Computed values

Ca$_{5}$Ag intermetallic (space group C2/m); DFT-PBEsol (remark: without LO-TO splitting); highest phonon wavenumber at q = 0 (without LO–TO splitting): 173 1/cm
lanthanum titanium nitride La$_{3}$Ti$_{2}$N$_{6}$, (101)-oriented film, about 8 Å thick (on the ordered crystal's own axes), with Zr for the outermost Ti; DFT-r2SCAN; vacuum work function: 3.92 eV
B2 NiMn, Pb dopant on a Mn site ($\mathrm{Pb_{Mn}}$), 1 in 16; DFT (LDA); density of states within about 0.4 eV of the Fermi energy: 0.910 states/eV per atom; electron spin polarization in an energy window around E$_{F}$: -35.43 %; total spin moment per cell: 63.37 Bohr magnetons; largest atomic spin magnetic moment: 3.404 Bohr magnetons
Sc$_{5}$Ag$_{4}$Al intermetallic (space group P4/mmm); DFT-HSE06; calculated bandgap: 0.00 eV
CuZnF5 (space group C2/c), neutral F vacancy (site 1 of 3), 28-atom cell; DFT-PBEsol (remark: not the ground state; doubtful: the moment doesn't fit the electron count, so bands are partly filled on this k-mesh); density of states within about 0.4 eV of the Fermi energy: 0.240 states/eV per atom; electron spin polarization in an energy window around E$_{F}$: -9.82 %; total spin moment per cell: 4.478 Bohr magnetons; largest atomic spin magnetic moment: 1.032 Bohr magnetons
RbBaHgBi intermetallic (space group F-43m); DFT-r2SCAN; volume: 39.1 Å^3/atom
Bi$_{2}$S$_{2}$Se, Br dopant on a Se site ($\mathrm{Br_{Se}}$) in a sheet, 1 in 7; DFT-HSE06; calculated largest energy gap near the Fermi level: 1.566 eV; calculated highest occupied to lowest unoccupied eigenvalue gap: 0.000 eV
Ba$_{2}$CuP$_{2}$O$_{8}$, (001)-oriented film, about 13 Å thick; DFT-HSE06 (remark: not the ground state); IP: 6.71 eV
TbRh2B2C (space group #139); DFT-PBEsol; ΔE$_{f}$: -0.62 eV per atom
ordered Mg$_{0.25}$Hg$_{0.25}$Zn$_{0.5}$S (space group R3m), (11-20) surface, 3.9 Å film; HSEsol; calculated bandgap: 3.56 eV
Nb$_{5}$Mo$_{4}$Al intermetallic (space group P4/mmm), neutral H at an interstitial site ($\mathrm{H_{i}}$), 40-atom cell, from the pure elements; DFT-HSE06 (remark: doubtful: it includes the strain energy of another functional's geometry); formation energy: -0.28 eV
Zr5CN4 (space group Immm), neutral B interstitial, 30-atom cell; DFT-r2SCAN; density of states within about 0.4 eV of the Fermi energy: 0.279 states/eV per atom
Pb$_{3}$GeO$_{8}$ (space group P2); DFT-PBEsol; bulk modulus B$_{0}$: 141 GPa
Mo4Cr5 (space group I4/mmm), (110) surface, 18.9 Å film; DFT-r2SCAN; density of states within about 0.2 eV of the Fermi energy: 0.781 states/eV per atom
Au$_{2}$SbTe (space group R-3m), (11-20) surface, 6.1 Å film; r2SCAN+SOC; E$_{surf}$: 0.50 J/m^2
lutetium hafnium nitride Lu$_{4}$HfN$_{4}$ (space group I4/m); DFT-r2SCAN; ρ$_{calc}$: 11.90 g cm⁻³; nearest-neighbor distance averaged over all atoms: 2.253 Å; unit-cell edge length a: 7.398 Å; cell parameter along the c axis: 4.762 Å; avg. distance from Lu to its 5 NNs: 2.363 Å
BaPtSi3 (space group I4mm), neutral Pt vacancy, 25-atom cell; MS-PBEl; density of states within about 0.4 eV of the Fermi energy: 0.319 states/eV per atom
Ti4AuIn3 (space group P4/mmm), Al substituting for In (site 2 of 2), 1 in 12; DFT-HSE06 (remark: doubtful: it includes the strain energy of another functional's geometry); substitutional energy: -0.32 eV
SbAuF$_{6}$ (space group P-1), O dopant on a F site ($\mathrm{O_{F}}$) (site 2 of 3), 1 in 24; MS-B86bl; total spin moment per cell: 1 Bohr magnetons; largest atomic spin magnetic moment: 0.281 Bohr magnetons
tantalum niobium selenide TaNb$_{2}$Se$_{3}$ (space group R32); DFT-PBEsol; volume: 17.2 Å^3/atom
Ti$_{3}$Co intermetallic (space group C2/m); DFT-PBEsol; calculated bandgap: 0.00 eV; vs measured: Ti3Co (phase not stated): band gap = 0 eV (a metal, no gap)
Ba$_{2}$Mg$_{17}$ intermetallic (space group R-3m), Ca dopant on a Ba site ($\mathrm{Ca_{Ba}}$), 1 in 4; DFT (LDA); density of states within about 0.4 eV of the Fermi energy: 0.520 states/eV per atom
strontium lead fluoride Sr$_{5}$Pb$_{3}$F (space group Fmmm), Sb dopant on a Pb site ($\mathrm{Sb_{Pb}}$) (9-fold site), 1 in 12; r2SCAN+SOC; density of states within about 0.4 eV of the Fermi energy: 0.430 states/eV per atom
strontium magnesium rhodium arsenide Sr$_{2}$MgRh$_{4}$As$_{3}$ (space group C222), Au dopant on a Rh site ($\mathrm{Au_{Rh}}$) (site 2 of 3), 1 in 12; rev-vdW-DF2; density of states within about 0.4 eV of the Fermi energy: 0.598 states/eV per atom
ordered Cd$_{0.25}$Hg$_{0.75}$Se (space group I-42m), As dopant on a Se site ($\mathrm{As_{Se}}$), 1 in 16; SCAN+rVV10 (remark: doubtful: the moment doesn't fit the electron count, so bands are partly filled on this k-mesh); total spin moment per cell: 0.518 Bohr magnetons; largest atomic spin magnetic moment: 0.104 Bohr magnetons
ordered FeSi$_{0.25}$Ge$_{0.75}$ (space group Im-3m); DFT-PBEsol; bulk modulus B$_{0}$: 222 GPa
LuPtSn intermetallic (space group P-62m), (10-10) surface, 12.8 Å film; vdW-DF2; vacuum work function: 4.00 eV
GdPt2In (space group P63/mmc), (10-10) surface, 11.8 Å film; DFT-r2SCAN; net magnetic moment μ: 1.81 Bohr magnetons per atom
Au$_{3}$Ag$_{2}$CuIn$_{2}$ intermetallic (space group Cm), (010) surface, 4.5 Å film; DFT-HSE06; vacuum work function: 4.62 eV
scandium rhodium germanide Sc$_{6}$Rh$_{5}$Ge (space group Immm), (001) surface, 20.5 Å film; DFT-HSE06; density of states within about 0.2 eV of the Fermi energy: 0.424 states/eV per atom
calcium indium germanide CaIn$_{2}$Ge$_{2}$ (space group P-3m1); DFT-r2SCAN; unit-cell edge length a: 4.440 Å; cell parameter along the c axis: 7.341 Å; ρ$_{calc}$: 5.498 g cm⁻³; nearest-neighbor distance averaged over all atoms: 2.791 Å; closest atom–atom distance: 2.712 Å
La3Y2LuO9 (space group P3m1), neutral Y vacancy (site 2 of 2), 45-atom cell; r2SCAN+D3(BJ)-ATM; total spin moment per cell: 3 Bohr magnetons; largest atomic spin magnetic moment: 0.281 Bohr magnetons